Simulation summary

Q: What does PBEsol on rescaled r2SCAN geometries give for S trapped at a vacancy of Al in Al3Sc [Pm-3m] (S next to 8 Al and 4 Sc) (remark: not checked against measurements)?
A: The binding energy of interstitial S to the vacancy (positive if they attract, without zero-point energy) is 3.14 eV and the binding energy of interstitial S to the vacancy (positive if they attract, with zero-point energy from r2SCAN) is 3.15 eV.

Q: What does DD-RSH-CAM give for an iron-for-hafnium substitution (Fe$_\text{Hf}$) in HfSiO$_{4}$ [I4$_{1}$/amd] (remark: this charge state isn't settled)?
A: The distance from the Fe atom to its nearest neighbour, O (charge -4) is 2.12 Å and the displacement of the Fe atom from the lattice site (charge -4) is 0.12 Å.